Computed values

| Formula | Symmetry | Theory | Shear modulus [GPa] | Tensile modulus [GPa] |
|---|---|---|---|---|
| half-Heusler NbCoSb | No. 216 | DFT-r2SCAN | 58 | 156 |